Calculated properties

According to r2SCAN+rVV10, Na substituting for Bi in tetradymite-type Bi2Te2Se (R-3m) (1 in 14) has an energy of substitution of 0.18 eV.